Calculated properties

compound	case	functional	remark	result
decomposition of surface-bound MoF5 to surface-bound MoF4 and F on Mo(110) with 7.1 coadsorbed CH3 per nm²	1.12 nm² cell	rev-vdW-DF2	this method missed its lab check on clean surfaces' barriers; the barrier may be too high, as the path starts above the reactants' lowest state	E_TS − E(gas-phase reactant) -2.06 eV; transition-state energy relative to that on the clean surface, both referenced to the gas phase 1.84 eV
decomposition of surface-bound CH3CH(CH3)OH to surface-bound CH3CH(CH3)O and H on Ru(0001) with 9.8 coadsorbed CO per nm²	1.02 nm² cell	optB88-vdW//rev-vdW-DF2	the same calculation in rev-vdW-DF2 missed its lab check on clean surfaces' barriers; the barrier may be too high, as the path starts above the reactants' lowest state; any barrier to entering the layer is left out	E_TS − E(gas-phase reactant) -0.10 eV
reaction Rh(Me-amd)(CO)2* → Rh(CO)2* + Me-amd* on Rh(111) precovered with 10.2 H per nm²	1.57 nm² cell, Me-amd: N,N'-dimethylacetamidinate	RPBE//rev-vdW-DF2	the barrier may be far too high, as the path may not begin at the reactant's lowest pose; DFT didn't follow the whole path	E_TS − E(gas-phase reactant) -0.11 eV; transition-state energy relative to that on the clean surface, both referenced to the gas phase 0.48 eV